Computed values

Crystal	Symmetry	System	observed	Functional	Remark	Result
MgGeN₂	Cm, monoclinic	-	-	PBEsol	-	GH 79.26 GPa; Young's modulus E in the Hill approximation 202.9 GPa; Hill-averaged Poisson ratio 0.280; longitudinal wave velocity of the polycrystalline aggregate 7.688 km/s; transverse sound velocity vt of the polycrystalline aggregate 4.249 km/s
Al₄PtCo₂	Imm2, orthorhombic	-	-	MACE-MPA-0 (machine-learned potential)	-	GH 24.39 GPa; Young's modulus E in the Hill approximation 68.70 GPa; Hill-averaged Poisson ratio 0.408; longitudinal wave velocity of the polycrystalline aggregate 4.643 km/s; transverse sound velocity vt of the polycrystalline aggregate 1.826 km/s; Debye temperature from elastic constants 257.8 K
LaFe4Al8	I4/mmm	at 5 GPa	-	MACE-MPA-0 (machine-learned potential)	-	GH 79.65 GPa; Young's modulus E in the Hill approximation 198.5 GPa; c11 268.7 GPa; c12 31.99 GPa; c13 67.44 GPa; c33 312.1 GPa
AgKRbSb	P6̄m2, hexagonal	-	-	SevenNet-l3i5 (machine-learned potential)	-	GH 7.40 GPa; Young's modulus E in the Hill approximation 19.63 GPa; c11 26.77 GPa; c12 15.92 GPa; c13 14.62 GPa; c33 25.69 GPa
ZnHf₂O	Cmcm, orthorhombic	-	-	SevenNet-l3i5 (machine-learned potential)	doubtful: it relaxed to a cell whose proportions differ from the given one's by over 8%	GH 39.66 GPa; Young's modulus E in the Hill approximation 107.5 GPa; Hill-averaged Poisson ratio 0.355; longitudinal wave velocity of the polycrystalline aggregate 3.858 km/s; transverse sound velocity vt of the polycrystalline aggregate 1.829 km/s; Debye temperature from elastic constants 246.5 K
AlHg₂CsTe₄	I222, orthorhombic	-	-	r2SCAN	-	GH 7.40 GPa; Young's modulus E in the Hill approximation 18.56 GPa; Hill-averaged Poisson ratio 0.255; longitudinal wave velocity of the polycrystalline aggregate 2.016 km/s; transverse sound velocity vt of the polycrystalline aggregate 1.157 km/s
In2S2Se	R-3m	on the lattice of Sb2S2Se	-	rev-vdW-DF2	-	GH 15.83 GPa; Young's modulus E in the Hill approximation 37.51 GPa; c11 89.40 GPa; c12 27.33 GPa; c13 5.13 GPa
AlLaSe₃	R3̄c, rhombohedral	-	-	MACE-MPA-0+D3(BJ) (machine-learned potential)	doubtful: the cell is unstable against strain in DFT	GH 18.62 GPa; Young's modulus E in the Hill approximation 51.51 GPa; c11 109.9 GPa; c12 77.42 GPa; c13 53.08 GPa; c33 89.10 GPa
Ag₇Co₃	C2/m, monoclinic	-	-	MACE-MPA-0 (machine-learned potential)	-	GH 29.86 GPa; Young's modulus E in the Hill approximation 81.38 GPa; Hill-averaged Poisson ratio 0.363; longitudinal wave velocity of the polycrystalline aggregate 3.806 km/s; transverse sound velocity vt of the polycrystalline aggregate 1.767 km/s; Debye temperature from elastic constants 234.2 K
Zn₂Hg₄Se₅Te	P3m1, trigonal	-	-	PET-MAD-S 1.6 (machine-learned potential)	-	GH 16.44 GPa; Young's modulus E in the Hill approximation 44.27 GPa; c11 66.06 GPa; c12 37.07 GPa; c13 34.32 GPa; c33 93.78 GPa
CuCsF₃	P4/mbm, tetragonal	-	-	PBEsol	doubtful	GH 18.75 GPa; Young's modulus E in the Hill approximation 47.20 GPa; c11 44.48 GPa; c12 9.70 GPa; c13 25.83 GPa; c33 130.6 GPa
ZrGeSiN4	Imma	-	-	MACE-MPA-0 (machine-learned potential)	-	GH 100.8 GPa; Young's modulus E in the Hill approximation 260.5 GPa; Hill-averaged Poisson ratio 0.292; longitudinal wave velocity of the polycrystalline aggregate 8.016 km/s; transverse sound velocity vt of the polycrystalline aggregate 4.344 km/s; Debye temperature from elastic constants 648.7 K
Al₂Cd₃S₅Se	R3, rhombohedral	-	-	SevenNet-l3i5 (machine-learned potential)	-	GH 16.05 GPa; Young's modulus E in the Hill approximation 42.23 GPa; c11 58.22 GPa; c12 26.33 GPa; c13 26.92 GPa; c33 68.69 GPa
Pd₁₂V₂TiTa	I4/mmm, tetragonal	-	-	MACE-MPA-0 (machine-learned potential)	-	GH 98.49 GPa; Young's modulus E in the Hill approximation 251.3 GPa; c11 331.2 GPa; c12 94.39 GPa; c13 136.9 GPa; c33 280.5 GPa
As₄Se₃	R3̄m, rhombohedral	-	-	rev-vdW-DF2	-	GH 29.24 GPa; Young's modulus E in the Hill approximation 72.66 GPa; c11 114.3 GPa; c12 34.89 GPa; c13 31.61 GPa; c33 45.15 GPa
Ba6AlSbP	P-6	-	-	PET-OMat-S (machine-learned potential)	-	GH 10.47 GPa; Young's modulus E in the Hill approximation 27.09 GPa; c11 35.49 GPa; c12 22.27 GPa; c13 12.60 GPa; c33 33.25 GPa
Cu₂Ni₂Co₃	C2/m, monoclinic	-	-	MACE-MPA-0 (machine-learned potential)	-	GH 87.72 GPa; Young's modulus E in the Hill approximation 226.8 GPa; Hill-averaged Poisson ratio 0.293; longitudinal wave velocity of the polycrystalline aggregate 5.804 km/s; transverse sound velocity vt of the polycrystalline aggregate 3.142 km/s; Debye temperature from elastic constants 465.9 K
cinnabar CdTe	P3121	-	CdTe (F-43m): shear modulus 14.2 GPa, Young's modulus 36.5 GPa (polycrystal, 298 K, hot-pressed)	PBEsol	-	GH 17.05 GPa; Young's modulus E in the Hill approximation 45.59 GPa; c11 65.00 GPa; c12 30.75 GPa; c13 39.74 GPa; c33 73.16 GPa
Ga₆P₃AsSb₂	P3m1, trigonal	-	-	r2SCAN	-	GH 42.80 GPa; Young's modulus E in the Hill approximation 106.2 GPa; c11 130.1 GPa; c12 42.45 GPa; c13 31.03 GPa; c33 147.1 GPa
Zn₄AgBa₅	P4/mmm, tetragonal	-	-	PET-MAD-S 1.6 (machine-learned potential)	-	GH 13.92 GPa; Young's modulus E in the Hill approximation 35.47 GPa; c11 42.79 GPa; c12 17.68 GPa; c13 18.05 GPa; c33 42.77 GPa
LuGeSi	Cmcm, orthorhombic	on the lattice of YGeSi	-	MACE-MPA-0 (machine-learned potential)	-	GH 45.36 GPa; Young's modulus E in the Hill approximation 108.4 GPa; Hill-averaged Poisson ratio 0.195; longitudinal wave velocity of the polycrystalline aggregate 4.043 km/s; transverse sound velocity vt of the polycrystalline aggregate 2.490 km/s; Debye temperature from elastic constants 297.1 K
Al₂ZnW	Pmm2, orthorhombic	-	-	PET-OMAD-S (machine-learned potential)	-	GH 71.83 GPa; Young's modulus E in the Hill approximation 183.2 GPa; energy relative to the I4/mmm phase 95.68 meV/atom; Hill-averaged Poisson ratio 0.275; longitudinal wave velocity of the polycrystalline aggregate 5.234 km/s; transverse sound velocity vt of the polycrystalline aggregate 2.915 km/s
V₄TaZr	I2₁2₁2₁, orthorhombic	-	-	PET-OMAD-S (machine-learned potential)	-	GH 22.97 GPa; Young's modulus E in the Hill approximation 65.55 GPa; highest Γ-point phonon frequency of the simulation cell 332.9 cm⁻¹; energy relative to the Pmma ordering -0.479 meV/atom; Hill-averaged Poisson ratio 0.427; longitudinal wave velocity of the polycrystalline aggregate 4.561 km/s
InSc₂S	R3m, rhombohedral	-	-	MACE-MPA-0 (machine-learned potential)	-	GH 37.17 GPa; Young's modulus E in the Hill approximation 94.05 GPa; c11 108.1 GPa; c12 44.89 GPa; c13 43.82 GPa; c33 119.9 GPa